[BEEF-vdW on rev-vdW-DF2 geometries] hydroxylated (0001) surface of α-Al2O3 with a bridging OH coverage of 15.3 per nm², ordered monolayer of the aminosilane C15H35NOSi (O-H* + R-SiMe2(NMe2) → O-SiMe2R* + HNMe2, R = 11-hydroxyundecyl), areal density 2.56 nm⁻², 2-molecule supercell (remark: this kind of calculation missed its lab check; such changes were mostly too negative): vacuum level shift ΔE_vac on coating, excluding band bending = -0.35 eV
[PBEsol on r2SCAN geometries] additional indium atom in the amorphous Ru80P20 matrix, starting positions at the largest voids, after relaxation, mean over sites (remark: not checked against measurements; a learned potential made the glass): formation energy in the In-rich limit (bulk In reference) = 1.29 eV
[PBE0-D3(BJ) on r2SCAN+rVV10 geometries] Nb2O5 glass, one N2 molecule (remark: not checked against measurements; a learned potential made the glass; in some cells a lower path may be missing): median activation energy of permeability for 5 model cells (peak of the lowest-barrier path across the glass, gas-phase reference) = 2.02 eV
[r2SCAN+rVV10 with HSE06 band edges] MgZnSe2 (space group P-4m2), W on Mg's site, an ordered alloy (remark: spin-orbit coupling matters here, and is left out; less sure for a partly filled d or f shell; a charge may not be stable; an unsure finite-size correction; the host's gap may be too narrow): (3+/2+) triple donor level above the valence band = 0.03 eV, (3+/2+) triple donor level below the conduction band = 2.92 eV
[r2SCAN+rVV10] otherwise H-saturated Si(110) surface, band of the bend of SiH bonded to three Si (6 modes per cell) at the reacting site after the step SiHCl3(g) → SiHCl2* + Cl* (at two bonded surface atoms (bare Si and bare Si)), computational cell 1.3 nm² in area (remark: not checked against measurements; the product may have lower forms): out-of-plane IR intensity per cell = 2.9 km/mol
[r2SCAN+rVV10] bare θ-TaN(0001), ending in Ta, C atom (in C4H12NSi; bonded to 3 H and Si) of reacted SiMe3(NMe2) (split into C4H12NSi (on Ta), CH2 (on Ta) and H (on Ta)), adsorption density 1.12 nm⁻² (remark: the surface is metastable, as it has a lower form; other products may be lower): length of the shortest carbon–hydrogen bond = 1.09 angstrom, longest C–H bond length = 1.10 angstrom, interatomic distance between bonded C and Si atoms = 1.90 angstrom, Δz above the uppermost heavy atom of the adsorbate-free surface = 3.5 angstrom
[PBEsol on r2SCAN geometries] rhodium aluminide (RhAl) (space group #221), vacancy-mediated migration of Ag, substitutional on the Rh site, paired with V_Rh (remark: not checked against measurements): vacancy–solute binding energy, positive for attraction = 0.16 eV
[DFT (r2SCAN)] gallium zinc oxide (amorphous, 2 Ga per 1 Zn), O atom (bonded to 2 Ga and 1 Zn; 2.75 Å from the defect) at an O vacancy holding two H (charge 0; as two H on metals; the missing O was bonded to 2 Ga and 1 Zn; nearest metals Ga at 1.7 Å, Ga at 1.9 Å, Zn at 2.0 Å, Zn at 3.0 Å and Ga at 3.1 Å) (remark: such values missed their lab check; a learned potential made the glass): C_Q(¹⁷O) = 5.28 MHz, quadrupolar asymmetry parameter η_Q = 0.46